Simulation summary

According to r2SCAN+rVV10, the reaction GeCl2(g) + Cl* → GeCl3* (insertion in a surface bond) at a surface Si atom on Cl-covered Si(001)-2×1 (2.36 nm² cell) (remark: not checked against measurements) has an energy change on reactant adsorption (adsorbed minus separated) of -0.35 eV and a relative energy of the product (non-interacting reactants taken as zero) of -0.38 eV.

At the ωB97M-V//r2SCAN+rVV10 level, the reaction BH3(g) + H* → BH2* + H2(g) (exchange with a surface group; the two bonds swap partners) at a surface Si atom on H-covered pseudomorphic Si0.5Ge0.5(001)-2×1 with the in-plane lattice of Si, film strain −2.0% (2.36 nm² cell) (remark: not checked against measurements; one random arrangement of the alloy) shows an energy of adsorption before reaction, with negative values for bound states of -0.62 eV.

According to HSE06-D3(BJ)//r2SCAN+rVV10 with a CCSD(T) cluster correction, the etch step (*O)2SiF2 + SF4(g) → (*O)SiF3 + *OSF3 (SF4 breaking the Si-O back bond) on α-quartz SiO2(0001) with 9.7 geminal silanols per nm² (1.44 nm² cell) (remark: not checked against measurements) has an energy change on adsorption of the intact reactant (negative if bound) of -0.48 eV and an E_rxn (product minus isolated reactants) of 1.58 eV.

According to r2SCAN+rVV10, the reaction C3H8(g) → CH(CH3)2* + H* (dissociative adsorption; CH(CH3)2 goes to the Ga rest atom and H to the Ga adatom) at an adatom and the nearest rest atom (bare Ga and bare Ga) on clean Ga-adatom GaN(0001)-(2×2) surface (1.05 nm² cell) (remark: not checked against measurements) has an energy of adsorption before reaction, with negative values for bound states of -0.36 eV and an energy change on going from the separated reactants to the product of -0.40 eV.

According to ωB97M-V//r2SCAN+rVV10, the reaction O-H* + Hf(NMe2)4 → O-Hf(NMe2)3* + HNMe2 (first ligand exchange) on beta-Si3N4 (0001) surface, 6.0 OH/nm² + 6.0 NH/nm² (1.50 nm² cell) (remark: not checked against measurements) has an energy of adsorption before reaction, with negative values for bound states of -0.95 eV, a reaction energy with both reactants and products at infinite separation of -1.64 eV, an E_rxn with the gaseous product still adsorbed, relative to the separated reactants of -2.10 eV and a desorption energy of the gas-phase product of 0.46 eV.

According to RPBE//r2SCAN+rVV10, the reaction Ge-H* + ZnEt2 → Ge-ZnEt* + C2H6 (ligand exchange on a hydrogen-ended surface) on H-terminated Ge(100)-(2×1) with one H per dimer atom (1.28 nm² cell) (remark: not checked against measurements) has an energy of adsorption before reaction, with negative values for bound states of 0.47 eV, a reaction energy with both reactants and products at infinite separation of -1.06 eV, an E_rxn with the gaseous product still adsorbed, relative to the separated reactants of -0.82 eV and a desorption energy of the gas-phase product of -0.24 eV.